DFT results

- C dangling bond (backed by three Si, a C adatom over a second-layer C) with added F near the interface of nitrided SiO2 on the polar faces of 4H-SiC, interface 1, 4H-SiC(0001) (Si face) against nitrided a-SiO2, site 0.4 Å into the SiO2: r2SCAN (remark: one site in one model; the site was built around H, so may be tight; a lower structure may be missing; not checked against measurements) binding energy (positive if bound) relative to interstitial F 7.3 Å into the 4H-SiC (Fermi level at the VBM of 4H-SiC) 2.96 eV, binding energy (positive if bound) relative to interstitial F 7.3 Å into the 4H-SiC (Fermi level at mid-gap of 4H-SiC) 4.21 eV, binding energy (positive if bound) relative to interstitial F 7.3 Å into the 4H-SiC (Fermi level at the CBM of 4H-SiC) 3.67 eV